Calculated properties

crystal, space group, case, theory, remark, result
Si(001) with an overlayer of SiO2 (model 2), -, Si atom (bonded to 4 Si at 2.32 to 2.38 Å; 2.5 Å from the defect's centre; 1.4 Å into the Si from the interface) at an O vacancy with added H (charge -1; 1.1 Å into the Si from the interface) in a stack, r2SCAN ΔSCF on HSE06 geometries, atoms' shifts narrowly missed their lab check; one small model of the interface; the passivant doesn't stay bonded at the defect; the frozen core made Si's shifts 12% too large in test molecules, Si 2p core-level shift relative to the mean binding energy inside defect-free Si -0.58 eV
diamond cubic Si, Fd-3m, "In on Si's site next to Zn on Si's site, charge -1, atom: Si with 1 Zn at 2.32 Å and 3 Si at 2.33 to 2.36 Å, 2.3 Å from the defect", r2SCAN ΔSCF, such values missed their lab check; one k-point can split like atoms by about 0.3 eV; the frozen core may make Si's shifts 10 to 20% too large, Si 2p binding energy shift with respect to the pristine bulk -0.86 eV; initial-state contribution to the Si 2p core-level shift relative to the perfect crystal -0.81 eV; final-state contribution to the Si 2p core-level shift relative to the perfect crystal -0.05 eV
"SiO2/4H-SiC (polar faces, model 2)", -, Si atom (bonded to 4 O at 1.59 to 1.62 Å; 4.7 Å into the amorphous SiO2 from the interface at the Si face (0001) of 4H-SiC) in a stack, r2SCAN ΔSCF on HSE06 geometries, atoms' shifts narrowly missed their lab check; one small model of the interface; the frozen core made Si's shifts 12% too large in test molecules; includes this model's interface dipole, Si 2p binding energy shift relative to the average inside the 4H-SiC 2.46 eV